Compound & Space group & Theory & Density of states at the Fermi level [per eV per atom] \\
\hline
VPd$_{3}$Te$_{4}$ & P$\bar{4}$3m & r²SCAN+rVV10 & 0.69 \\
Ni$_{3}$Y$_{2}$P & Fmmm & DFT (r2SCAN) & 0.46 \\
InAg$_{2}$PtLa$_{4}$ & R$\bar{3}$m & DFT (r2SCAN) & 0.72 \\
Al$_{2}$PtFe & P4/mmm & DFT (r2SCAN) & 0.27 \\
Sc4SbSe2 & Cmcm & DFT (r2SCAN) & 0.61 \\
La$_{2}$CaAs$_{3}$ & P$\bar{3}$m1 & r²SCAN+rVV10 & 0.90 \\
Sr3Cu4Sn4 & I-43m & DFT (r2SCAN) & 0.44 \\
AgSe$_{5}$ & Cc & r²SCAN+rVV10 & 0.37 \\
Zr3CoNiRhAl3 & P-6 & DFT (r2SCAN) & 0.51 \\
EuThPd2 & P21/m & DFT (r2SCAN) & 0.77 \\
Fe$_{4}$Mn & Fmmm & DFT (r2SCAN) & 0.78 \\
Al$_{3}$Cu$_{10}$ & P6$_{3}$/m & DFT (r2SCAN) & 0.31 \\
Sc3MgGa & Cmcm & DFT (r2SCAN) & 0.69 \\
η-carbide Co$_{2}$Mo$_{4}$C & - & DFT (r2SCAN) & 0.52 \\
Mg2IrP & Amm2 & DFT (r2SCAN) & 0.39 \\
ZnCuSb$_{2}$ & P$\bar{3}$m1 & DFT (r2SCAN) & 0.44 \\